First-principles data

When an O vacancy with 2 H atoms added near the interface between amorphous SiO2 and monolayer MoS2 (1.8 Å deep in a-SiO2, measured from interface 1) is calculated with HSE06+D3(BJ) (remark: one site in one model; includes a wider rearrangement of the stack; not checked against measurements), the binding energy (positive if bound) relative to 2 separate atoms of interstitial H 5.1 Å into the amorphous SiO2 (Fermi level at the VBM of monolayer MoS2) is 0.32 eV.